First-principles data

crystal, system, functional, remark, result
"hydroxylated α-cristobalite SiO₂(101) (single silanols, 4.9 OH/nm²)", "N atom (in a molecule with no bond to the surface; bonded to 2 H and C; accepting an H bond from O, donating an H bond to O) of intact adsorbed ethylenediamine, adsorbed at a surface density of 0.61 × 10¹⁴ per cm²", r2SCAN+rVV10, -, shortest bond length N-H 1.01 Å; longest bond length N-H 1.02 Å; bond length N-C 1.47 Å; hydrogen-bond length from H to its acceptor (accepted from O) 1.63 Å; hydrogen-bond length from H to its acceptor (donated to O) 2.10 Å; height above the adsorbate-free surface's top heavy atom 1.3 Å
"OH-terminated α-Al₂O₃(0001) with terminal and bridging OH densities of 5.1 and 5.1 nm⁻², respectively", "N atom (in C2H8N, which has no bond to the surface; bonded to 2 H and 2 C; donating 2 H bonds to O) of reacted HNMe2 (turned into C2H8N (with H from the slab, with no bond to the surface)), adsorbed at a surface density of 0.73 × 10¹⁴ per cm²", r2SCAN+rVV10, other products may be lower, shortest bond length N-H 1.05 Å; longest bond length N-H 1.06 Å; bond length N-C 1.48 Å; shortest hydrogen-bond length from H to its acceptor (donated to O) 1.61 Å; height above the adsorbate-free surface's top heavy atom 1.2 Å